{"formula": "gas-phase proton-transfer reaction TaHCl4 + H2 → TaH2Cl3 + HCl", "xc": "ωB97X-D3(BJ)", "activation entropy at 298 K and 1 bar (from separated reactants, singlet path) [J/(mol K)]": -109.4, "zero-point contribution to the activation enthalpy (from separated reactants, singlet path) [kJ/mol]": 8.4}
{"formula": "gas-phase oxidative addition Ir(MeCp) + H2S → IrH(MeCp)(SH)", "xc": "ωB97X-D3(BJ)", "activation entropy at 298 K and 1 bar (from separated reactants, triplet path) [J/(mol K)]": -151.7, "zero-point contribution to the activation enthalpy (from separated reactants, triplet path) [kJ/mol]": 5.7}
{"formula": "the gas-phase protolysis TaBr2Cl3 + HCl → TaBrCl4 + HBr", "xc": "ωB97X-D3(BJ)", "activation entropy at 298 K and 1 bar (from separated reactants, singlet path) [J/(mol K)]": -150.9, "zero-point contribution to the activation enthalpy (from separated reactants, singlet path) [kJ/mol]": -3.3}
{"formula": "exchange reaction MoO2F2(g) + SiH2I2(g) → MoO2FI(g) + SiH2FI(g)", "xc": "ωB97X-D3(BJ)", "activation entropy at 298 K and 1 bar (from separated reactants, singlet path) [J/(mol K)]": -173.9, "zero-point contribution to the activation enthalpy (from separated reactants, singlet path) [kJ/mol]": 3.0}
{"formula": "gas-phase ligand exchange RhCl3 + Si(CH3)3(N(CH3)2) → Rh(N(CH3)2)Cl2 + SiCl(CH3)3", "xc": "ωB97X-D3(BJ)", "remark": "a ground state's spin is unsure", "activation entropy at 298 K and 1 bar (from separated reactants, triplet path) [J/(mol K)]": -204.7, "zero-point contribution to the activation enthalpy (from separated reactants, triplet path) [kJ/mol]": 8.2}
{"formula": "the gas-phase protolysis GeH4 + (CH3)2NNH2 → GeH3NHN(CH3)2 + H2", "xc": "ωB97X-D3(BJ)", "activation entropy at 298 K and 1 bar (from separated reactants, singlet path) [J/(mol K)]": -143.1, "zero-point contribution to the activation enthalpy (from separated reactants, singlet path) [kJ/mol]": -8.4}
{"formula": "the gas-phase protolysis Zn(C2H5)2 + H2O2 → Zn(C2H5)(OOH) + C2H6", "xc": "ωB97X-D3(BJ)", "activation entropy at 298 K and 1 bar (from separated reactants, singlet path) [J/(mol K)]": -163.4, "zero-point contribution to the activation enthalpy (from separated reactants, singlet path) [kJ/mol]": -5.6}
{"formula": "the gas-phase protolysis WCl6 + (CH3)3CNH2 → W((CH3)3CNH)Cl5 + HCl", "xc": "ωB97X-D3(BJ)", "activation entropy at 298 K and 1 bar (from separated reactants, singlet path) [J/(mol K)]": -176.2, "zero-point contribution to the activation enthalpy (from separated reactants, singlet path) [kJ/mol]": 3.6}
{"formula": "the gas-phase protolysis Zr(NH2)Cl3 + NH3 → Zr(NH2)2Cl2 + HCl", "xc": "ωB97X-D3(BJ)", "activation entropy at 298 K and 1 bar (from separated reactants, singlet path) [J/(mol K)]": -154.1, "zero-point contribution to the activation enthalpy (from separated reactants, singlet path) [kJ/mol]": -5.2}
{"formula": "the gas-phase abstraction Sc(Me-amd)3 + OH → Sc(CH3NC(CH2)NCH3)(Me-amd)2 + H2O", "case": "Me-amd: N,N'-dimethylacetamidinate", "xc": "ωB97X-D3(BJ)", "activation entropy at 298 K and 1 bar (from separated reactants, doublet path) [J/(mol K)]": -167.7, "zero-point contribution to the activation enthalpy (from separated reactants, doublet path) [kJ/mol]": -0.2}
{"formula": "gas-phase protolysis Hf(N(CH3)2)4 + (CH3)2NNH2 → Hf(CH3N(CH3)NH)(N(CH3)2)3 + HN(CH3)2", "xc": "ωB97X-D3(BJ)", "activation entropy at 298 K and 1 bar (from separated reactants, singlet path) [J/(mol K)]": -222.9, "zero-point contribution to the activation enthalpy (from separated reactants, singlet path) [kJ/mol]": -0.2}
{"formula": "the gas-phase abstraction Cu(dmap)2 + CH3 → Cu(CH3N(CH3)CH2C(CH3)O)(dmap) + CH4", "case": "dmap: 1-dimethylamino-2-propoxide", "xc": "ωB97X-D3(BJ)", "remark": "spin-contaminated", "activation entropy at 298 K and 1 bar (from separated reactants, singlet path) [J/(mol K)]": -139.8, "zero-point contribution to the activation enthalpy (from separated reactants, singlet path) [kJ/mol]": -2.6}